Simulation summary

ThAu2Tl2Te4 (C2/m) / r2SCAN+rVV10 shifted to the HSE06 gap / refractive index at 589 nm (along b) 4.39 / refractive index at 589 nm (at 34° from c) 4.41 / refractive index at 589 nm (at 53° from a) 4.75
Rh6IrPd (C2/m) / r²SCAN / absorption of a small sphere in water (400 to 700 nm) 6.5 μm²/μm³ / absorption of a small sphere in water (700 to 1350 nm) 1.4 μm²/μm³
IrScSr3O6 (R-3c) / r2SCAN+SOC / r2SCAN gap with the coupling 2.71 eV
AlNi2O4 (Imma) / r2SCAN+U / mean Bader charge (Ni) 1.37 e / mean Bader charge (Al) 2.59 e / mean Bader charge (O) -1.33 e